* a Ga dangling bond (backed by three N) with added F near the interface of Al2O3 on Al0.25Ga0.75N(0001), 0.8 Å into the Al0.25Ga0.75N from interface 1, the Ga face, (0001), of Al0.25Ga0.75N against Al2O3: HSE06 (remark: one site in one model; the site was built around H, so may be tight; a lower structure may be missing; the passivant also bonds to other atoms; not checked against measurements) binding energy (positive if bound) relative to interstitial F 5.1 Å into the Al0.25Ga0.75N (Fermi level at the VBM of Al0.25Ga0.75N) -0.39 eV, binding energy (positive if bound) relative to interstitial F 5.1 Å into the Al0.25Ga0.75N (Fermi level at mid-gap of Al0.25Ga0.75N) 3.72 eV, binding energy (positive if bound) relative to interstitial F 5.1 Å into the Al0.25Ga0.75N (Fermi level at the CBM of Al0.25Ga0.75N) 2.71 eV